| formula | space group | system | method | remark | result | observed |
|---|---|---|---|---|---|---|
| CoCaGe₂ | No. 63 | - | GGA-PBEsol | - | formation energy from the elements -0.51 eV/atom | - |
| YLa₃C₆ | No. 161 | - | r²SCAN | - | formation energy from the elements -0.30 eV/atom | - |
| Al₃Cr₈B₆ | No. 65 | - | r²SCAN | the magnetic order is undecided | net magnetic moment μ 0.05 μB per atom | - |
| Ge2ON2 | Cmc21 | temperature: 300 | Boltzmann equation in r²SCAN | - | mean phonon thermal conductivity at 300 K calculated with the r2SCAN functional 41.29 W/mK; lowest principal lattice thermal conductivity at 300 K from the phonon Boltzmann equation with r2SCAN force constants 31.47 W/mK; r2SCAN Boltzmann-transport lattice thermal conductivity anisotropy (highest/lowest direction) at 300 K 1.54; r2SCAN average phonon linewidth-to-frequency ratio at 300 K 0.6 %; fractional contribution of intermode tunnelling to κ_ph at T = 300 K from the phonon Boltzmann equation in r2SCAN 0.0 % | - |
| LaAlO₃ (lanthanum aluminate) | No. 74 | - | r²SCAN | - | formation energy from the elements -3.62 eV/atom | LaAlO3 (perovskite, R-3c): formation enthalpy = -1801.6 kJ/mol (298 K) |
| CaSiH₆ | No. 166 | - | r²SCAN+rVV10 | - | density 1.81 g/cm³; ΔE vs. competing phases 6 meV/atom; cohesion energy 2.89 eV/atom | - |
| BiTeI | Pnma | - | r²SCAN+rVV10 | - | ε_s 31.1 | - |
| demicheleite-(Cl) (bismuth sulfochloride) | - | - | r²SCAN+rVV10 | - | net magnetic moment μ 0.00 μB per atom | - |
| AuCuS | No. 63 | - | HSE06, of the electrons alone, at long wavelengths | - | birefringence δ 0.414; refractive index n 2.810 | - |
| PtLi₂N | No. 164 | - | r²SCAN | - | net magnetic moment μ 0.00 μB per atom | - |
| RuNaBr₃ | No. 148 | - | r²SCAN+rVV10 | - | formation energy from the elements -0.79 eV/atom | - |
| UBaO₂F₄ | No. 2 | - | r²SCAN | - | net magnetic moment μ 0.00 μB per atom | - |